DFT results

crystal & symmetry & functional & remark & formation energy referenced to the P-62m phases of CaHgP and CaHgAs [meV/atom] \\
\hline
Ca3Hg3AsP2 & P-62m & PBE & doubtful: the cell and its end members may not have kept one structure & 1.449 \\